Computed values

[r²SCAN+rVV10] (111) facet of Y2O3 in the bixbyite structure, hydroxylated to 3.1 bridging OH per nm², S atom (in C2H5S; bonded to C, and to 2 Y of the surface) of reacted EtSH (split into C2H5S (on Y) and H (on O)), surface coverage 0.52 nm⁻² (remark: other products may be lower): bond distance R(S–C) = 1.83 Å, d_min(S_ads–Y_surf) = 2.90 Å, longest adsorbate–surface S–Y bond = 2.92 Å, z coordinate relative to the highest non-hydrogen atom of the slab without adsorbate = 0.5 Å
[r²SCAN+rVV10] hydroxylated monoclinic HfO2(-111), with 2.3 terminal OH and 2.3 bridging OH per nm², S atom (bonded to C, and to Hf of the surface) of intact adsorbed COS, coverage 0.76 per nm² (remark: at best metastable, as a reacted form is lower): bond distance R(S–C) = 1.68 Å, S–Hf(surf) bond length = 2.78 Å, z coordinate relative to the highest non-hydrogen atom of the slab without adsorbate = 1.1 Å